DFT results

r²SCAN predicts that Sc5Tl3 [I4/mcm] has a calculated density of 7.34 g/cm3, an energy above the convex hull of competing phases of 44 meV per atom, a cohesion energy of 3.63 eV/atom and a Fermi-level density of states of 0.83 per eV per atom.
r2SCAN+rVV10 gives TlLaCd3Se5 [P3m1] a calculated density of 6.00 g/cm3, an energy above the convex hull of competing phases of 17 meV per atom and a cohesion energy of 3.48 eV/atom.
r²SCAN gives NaBa2TcH6 [Fm-3m] a calculated density of 4.90 g/cm3, an energy above the convex hull of competing phases of -32 meV per atom and a cohesion energy of 3.05 eV/atom.
r²SCAN gives La4PdTl12 [I4/mmm] a calculated density of 10.64 g/cm3, an energy above the convex hull of competing phases of 47 meV per atom, a cohesion energy of 3.03 eV/atom and a Fermi-level density of states of 0.57 per eV per atom.